Calculated properties

crystal, space group, case, theory, result
α-Ti, -, -, PBEsol, "resistivity times mean free path, ρλ (in the basal plane) 12.37 10⁻¹⁶ Ω m²; resistivity times mean free path, ρλ (along c) 9.752 10⁻¹⁶ Ω m²"
trigonal SnSi5Ge6, "P3m1, no. 156", "biaxial ε∥ = -1.5%, (0001) plane", GFN1-xTB (tight binding), volume 23 Å³/atom
trigonal AlGa2Sb3, "P3m1, no. 156", -, r2SCAN+D3(BJ), theoretical band gap 0.9 eV
monoclinic TiSi2O6, "C2, no. 5", uniaxially strained by -1% along [010], LAK, "hole mass (harmonic mean over directions) 2.743 m_e; energy relative to the unstrained cell 0.516 meV/atom; uniaxial stress, positive in tension -0.762 GPa"
monoclinic FePd2LiO4, "C2/m, no. 12", -, PET-OMat-S (machine-learned potential), shear modulus (Hill average) 60.58 GPa; Young's modulus (Hill average) 152.5 GPa
monoclinic HfWS2Se2, "Pm, no. 6", cell parameters taken from WMoS2Se2, r2SCAN+D3(BJ), density of states within about 0.4 eV of the Fermi level 0.451 states/eV per atom
tetragonal Al4As3PO16, "I-4, no. 82", uniaxially strained by +1.5% along [001], PBE, theoretical band gap 4.3 eV
CdHgSTe, P3m1, +0.8% biaxial strain in the (0001) plane, revPBE, "energy relative to the unstrained cell 0.769 meV/atom; mean in-plane stress, positive in tension 0.482 GPa"
rutile NbO2, -, -, LAK, density of states within about 0.2 eV of the Fermi level 0.454 states/eV per atom
Cd2SSe, P4/mmm, +0.8% uniaxial strain along [001], r2SCAN+D4, lowest optical phonon at the zone centre (negative if imaginary) 46.07 cm⁻¹
rhombohedral Co3IrSi4, "R3, no. 146", -, rVV10, volume 12 Å³/atom
tetragonal Ti2SnPb3O9, "P4/mmm, no. 123", -, PBEsol, theoretical smallest direct gap 1.717 eV